Q: What does DFT (LDA) give for O-site N (3-fold site) in ZrScSr2O6 (space group C2/m, no. 12) (substitution level 1/18) (remark: doubtful: it includes the strain energy of another functional's geometry)?
A: The substitution energy is 4.8 eV.

Q: What does DFT-PBEsol give for As substituting for Si (site 2 of 3) in CoSi4 (space group P3121) (1 in 24)?
A: The substitution energy is 0.3 eV.

Task: estimate the MACE-MPA-0 (machine-learned potential) result for Cu-site Rh (site 1 of 2) in kesterite-type CZGeS (substitution level 1/10).
Answer: substitution energy 1.3 eV

Task: estimate the DFT-HSE06 result for Te-site Se in Cu2BeSiTe4 (space group I-42m, no. 121) (substitution level 1/16) (remark: doubtful: it includes the strain energy of another functional's geometry).
Answer: substitution energy -0.4 eV

Task: estimate the DFT-PBEsol result for Pd-site Zn in Pd2P (space group Fm-3m, no. 225) (substitution level 1/16) (remark: doubtful).
Answer: substitution energy 0.5 eV

Task: estimate the TM result for Cu-site Ag (next to 8 Cu and 4 Rh) in Cu6NiRh (space group P4/mmm, no. 123) (substitution level 1/24) (remark: doubtful: it includes the strain energy of another functional's geometry).
Answer: substitution energy 0.7 eV

Q: What does DFT-PBEsol give for Si-site Pt (site 4 of 5) in 15R-carborundum (substitution level 1/35)?
A: The substitution energy is 5.1 eV.

Task: estimate the DFT-PBEsol result for In-site Cd in SnIn (space group P-6m2, no. 187) (substitution level 1/18).
Answer: substitution energy 0.2 eV

Q: What does r²SCAN+rVV10 give for Cl substituting for Se (site 2 of 2) in NaCrSe2 (space group R3m) (1 in 14) (remark: doubtful: it includes the strain energy of another functional's geometry)?
A: The substitution energy is -0.3 eV.

Q: What does SevenNet-l3i5 (machine-learned potential) give for N-site Cl (site 3 of 3) in NbTaCN (space group P3m1, no. 156) (substitution level 1/12)?
A: The substitution energy is 2.5 eV.

Q: What does DFT-r2SCAN give for Cu-site Zn (10-fold site) in Al5Cu3Ir2 (space group C2/m, no. 12) (substitution level 1/12)?
A: The substitution energy is 0.1 eV.

Task: estimate the rev-vdW-DF2 result for Ir-site Rh in ZnIrMg4 (space group I4/m, no. 87) (substitution level 1/10) (remark: doubtful: it includes the strain energy of another functional's geometry).
Answer: substitution energy -0.1 eV

Task: estimate the MACE-MPA-0 (machine-learned potential) result for Zr substituting for W (site 5 of 6) in Ta3W12Mo (space group C2/m) (1 in 36).
Answer: substitution energy 0.6 eV

Q: What does DFT-PBEsol give for Ca-site Sc (site 3 of 3) in calcium metagermanate wollastonite (substitution level 1/6)?
A: The substitution energy is 0.9 eV.

Task: estimate the DFT-r2SCAN result for Au-site Cu in ZnAuYLa (space group F-43m, no. 216) (substitution level 1/8).
Answer: substitution energy 1.4 eV

Task: estimate the r²SCAN-L result for Al-site Si (next to 6 Al and 8 Ru) in Al4AuRu3 (space group Pmmm, no. 47) (substitution level 1/16) (remark: doubtful: it includes the strain energy of another functional's geometry).
Answer: substitution energy 0.5 eV

Q: What does N12 give for C-site B in tin oxalate (space group C2/c, no. 15) (substitution level 1/12) (remark: doubtful: it includes the strain energy of another functional's geometry)?
A: The substitution energy is -0.6 eV.

Task: estimate the DFT-r2SCAN result for Fe-site Mn in FeV3 (space group Pm-3n, no. 223) (substitution level 1/8).
Answer: substitution energy 0.1 eV

Q: What does PET-OMat-S (machine-learned potential) give for Ru-site Co (site 2 of 2) in Ru2Si (space group Pnma, no. 62) (substitution level 1/16)?
A: The substitution energy is 0.0 eV.

Task: estimate the PET-MAD-S 1.6 (machine-learned potential) result for Sr-site K in AuMg2Sr (space group Cmcm, no. 63) (substitution level 1/8).
Answer: substitution energy 1.1 eV

Q: What does DFT-PBEsol give for Ag-site Zn (site 2 of 2) in Ag2SbAlTe4 (space group I-4, no. 82) (substitution level 1/10)?
A: The substitution energy is 0.1 eV.

Task: estimate the DFT-PBEsol result for Ge-site Si in thortveitite-type scandium digermanate (substitution level 1/6).
Answer: substitution energy -3.5 eV

Task: estimate the DFT (LDA) result for Tl-site Hg in TlRbI2 (space group R3m, no. 160) (substitution level 1/7) (remark: doubtful: it includes the strain energy of another functional's geometry).
Answer: substitution energy 1.7 eV

Q: What does DFT-HSE06 give for Zr-site Nb (14-fold site) in Zr3Sb4 (space group I4/mmm, no. 139) (substitution level 1/15)?
A: The substitution energy is 1.6 eV.